* aluminium nitride, C–vacancy complex (C_N–v_N), charge +2, Cs symmetry, atom: the defect's C, with 4 Al as neighbours: r2SCAN Einstein frequency along the stiffest axis (all other atoms fixed) 829 cm^-1, Einstein wavenumber along the intermediate principal axis (all other atoms fixed) 706 cm^-1, ν̃_E (softest axis, all other atoms fixed) 657 cm^-1